First-principles data

ilmenite-type PbCaO3 was studied in DFT (PBEsol) (remark: doubtful), where its hole mass (harmonic mean over directions) equals 2.482 m_e.
AuMgAs (P6_3mc) was studied in PET-OMAD-S (machine-learned potential) (remark: without LO-TO splitting), where its top optical phonon equals 220 cm-1.
Within r2SCAN meta-GGA, Ba4PI4Br (C2/m) (+1.6% equibiaxial strain in (100), other strain components zero) is found to have a static permittivity of 9.
SnNiNa2Te4 (I-4) was studied in r2SCAN+rVV10 (remark: doubtful: the gap is so narrow that the bands may be crossed or inverted), where its computed smallest direct gap equals 0.135 eV.
Within GW (G0W0 from PBE), TlIrZrMg (F-43m) (using the MgZrIrAl cell parameters) is found to have a computed band gap of 1.1 eV.
Pb6Se2S3 (C2) was studied in PET-OMat-S (machine-learned potential), where its energy of formation equals -0.4 eV/atom.
Within DFT (PBEsol), Al5In2As6Sb (R3m) ((0001) in-plane biaxial strain of -2.25%) is found to have an energy relative to the unstrained cell of 9.932 meV/atom and a mean in-plane stress, positive in tension of -2.995 GPa.
Within RS-DDH+SOC, ICl (Cmcm) is found to have a computed band gap of 3.4 eV.